Ga vacancy with added 2 H near the interface of amorphous SiO2 on amorphous InGaZnO4 (model 2), z = 2.4 Å into amorphous InGaZnO4, with z = 0 at interface 1 by TASK (remark: one site in one model; the defect moves or rebonds away from this site; includes a wider rearrangement of the stack; the same calculation in HSE06 missed its lab check) -> transition level above valence band of amorphous InGaZnO4 (+3/+1) 0.39 eV, transition level above valence band of amorphous InGaZnO4 (+1/-1) 0.35 eV